[MACE-MPA-0 (machine-learned potential)] Pb6ZnS7 (space group R-3m): elastic tensor component C11 = 14.09 GPa, elastic tensor component C12 = 97.73 GPa, elastic tensor component C13 = 42.95 GPa, elastic tensor component C33 = 80.43 GPa, elastic tensor component C44 = 11.83 GPa
[PET-OMat-S (machine-learned potential)] cubic intermetallic NiFe (space group Pm-3m) (remark: doubtful: the cell is unstable against strain in DFT): elastic tensor component C11 = 22.08 GPa, elastic tensor component C12 = 187.3 GPa, elastic tensor component C44 = 94.73 GPa
[SevenNet-l3i5 (machine-learned potential)] tetragonal intermetallic FeCoNi (space group I4mm): elastic tensor component C11 = 232.9 GPa, elastic tensor component C12 = 252.4 GPa, elastic tensor component C13 = 222.5 GPa, elastic tensor component C33 = 333.5 GPa, elastic tensor component C44 = 144.8 GPa
[PET-OMat-S (machine-learned potential)] trigonal intermetallic Ag2AuSn (space group P3m1): elastic tensor component C11 = 78.49 GPa, elastic tensor component C12 = 77.06 GPa, elastic tensor component C13 = 61.80 GPa, elastic tensor component C33 = 128.4 GPa, elastic tensor component C44 = 7.40 GPa
[PBEsol] TiO2 (space group P42/nmc) (remark: doubtful: the cell is unstable against strain in DFT): elastic tensor component C11 = 289.0 GPa, elastic tensor component C12 = 337.7 GPa, elastic tensor component C13 = 65.74 GPa, elastic tensor component C33 = 182.4 GPa, elastic tensor component C44 = -168.3 GPa
[PET-OMAD-S (machine-learned potential)] rhombohedral magnesium iridium arsenide MgIrAs2 (space group R3m): elastic tensor component C11 = 95.58 GPa, elastic tensor component C12 = 108.2 GPa, elastic tensor component C13 = 56.24 GPa, elastic tensor component C33 = 80.86 GPa, elastic tensor component C44 = -19.65 GPa
[MACE-MPA-0 (machine-learned potential)] rhombohedral silver yttrium oxide AgYO2 (space group R-3m) (remark: doubtful: the cell is unstable against strain in DFT): elastic tensor component C11 = 201.3 GPa, elastic tensor component C12 = 96.96 GPa, elastic tensor component C13 = 76.43 GPa, elastic tensor component C33 = 127.6 GPa, elastic tensor component C44 = -7.92 GPa
[PET-OMat-S (machine-learned potential)] cubic Ba4GeBr4 (space group P-43m): elastic tensor component C11 = 25.57 GPa, elastic tensor component C12 = 20.53 GPa, elastic tensor component C44 = -2.24 GPa
[PBEsol] rhombohedral PbZnSeTe (space group R3m) (remark: doubtful: the cell is unstable against strain in DFT): elastic tensor component C11 = 46.70 GPa, elastic tensor component C12 = 30.59 GPa, elastic tensor component C13 = 28.41 GPa, elastic tensor component C33 = 56.65 GPa, elastic tensor component C44 = -14.20 GPa
[PBE] Pb2SeTe (space group P-4m2): elastic tensor component C11 = 22.88 GPa, elastic tensor component C12 = 33.07 GPa, elastic tensor component C13 = 26.10 GPa, elastic tensor component C33 = 29.30 GPa, elastic tensor component C44 = -5.81 GPa
[PBE] trigonal K4SbNbO6 (space group P3) (remark: doubtful: the cell is unstable against strain in DFT): elastic tensor component C11 = 48.54 GPa, elastic tensor component C12 = 50.55 GPa, elastic tensor component C13 = 1.09 GPa, elastic tensor component C33 = 104.5 GPa, elastic tensor component C44 = 2.56 GPa
[PBEsol] B2 RuNb (space group Pm-3m) (remark: doubtful: the cell is unstable against strain in DFT): elastic tensor component C11 = 172.9 GPa, elastic tensor component C12 = 298.8 GPa, elastic tensor component C44 = 76.50 GPa
[SevenNet-l3i5 (machine-learned potential)] Pb (space group Im-3m) (remark: doubtful: the cell is unstable against strain in DFT): elastic tensor component C11 = 32.67 GPa, elastic tensor component C12 = 36.75 GPa, elastic tensor component C44 = 5.73 GPa
[MACE-MPA-0 (machine-learned potential)] cubic intermetallic TaAu7 (space group Im-3m) (remark: doubtful: the cell is unstable against strain in DFT): elastic tensor component C11 = 140.7 GPa, elastic tensor component C12 = 151.4 GPa, elastic tensor component C44 = 56.13 GPa
[PET-OMat-S (machine-learned potential)] SbGaAl2N4 (space group P3m1): elastic tensor component C11 = 263.1 GPa, elastic tensor component C12 = 74.28 GPa, elastic tensor component C13 = 31.66 GPa, elastic tensor component C33 = 190.6 GPa, elastic tensor component C44 = -49.87 GPa
[PET-MAD-S 1.6 (machine-learned potential)] cubic intermetallic AgAu2Ga (space group F-43m): elastic tensor component C11 = 75.20 GPa, elastic tensor component C12 = 101.4 GPa, elastic tensor component C44 = 0.70 GPa
[PET-OMat-S (machine-learned potential)] hexagonal barium hafnium sulfide (space group P63/mmc): elastic tensor component C11 = 74.50 GPa, elastic tensor component C12 = 28.46 GPa, elastic tensor component C13 = 12.08 GPa, elastic tensor component C33 = 96.51 GPa, elastic tensor component C44 = -10.46 GPa
[optB88-vdW] cubic Ag2O (space group Pn-3m): elastic tensor component C11 = 75.99 GPa, elastic tensor component C12 = 75.99 GPa, elastic tensor component C44 = -0.10 GPa
[MACE-MPA-0 (machine-learned potential)] hexagonal intermetallic LiPbSn (space group P63/mmc): elastic tensor component C11 = 43.91 GPa, elastic tensor component C12 = 56.52 GPa, elastic tensor component C13 = 8.87 GPa, elastic tensor component C33 = 67.66 GPa, elastic tensor component C44 = 4.78 GPa
[PET-OMat-S (machine-learned potential)] Ir2GeSi (space group P4/mmm): elastic tensor component C11 = 336.1 GPa, elastic tensor component C12 = 103.4 GPa, elastic tensor component C13 = 58.74 GPa, elastic tensor component C33 = 391.6 GPa, elastic tensor component C44 = -64.29 GPa
[PET-OMat-S (machine-learned potential)] Na6CTe (space group R-3m): elastic tensor component C11 = 26.67 GPa, elastic tensor component C12 = 13.00 GPa, elastic tensor component C13 = 4.36 GPa, elastic tensor component C33 = 3.55 GPa, elastic tensor component C44 = 3.66 GPa
[PBE] LaAlO3 (space group P3m1) (remark: doubtful: the cell is unstable against strain in DFT): elastic tensor component C11 = 152.3 GPa, elastic tensor component C12 = 116.1 GPa, elastic tensor component C13 = 48.50 GPa, elastic tensor component C33 = 56.58 GPa, elastic tensor component C44 = 28.97 GPa
[PET-OMat-S (machine-learned potential)] cubic iron aluminum germanide Fe3AlGe (space group Pm-3m): elastic tensor component C11 = 241.2 GPa, elastic tensor component C12 = -23.53 GPa, elastic tensor component C44 = -25.03 GPa
[MACE-MPA-0 (machine-learned potential)] hexagonal CaCdAsI (space group P-6m2): elastic tensor component C11 = 31.74 GPa, elastic tensor component C12 = 39.12 GPa, elastic tensor component C13 = 12.44 GPa, elastic tensor component C33 = 87.40 GPa, elastic tensor component C44 = 9.70 GPa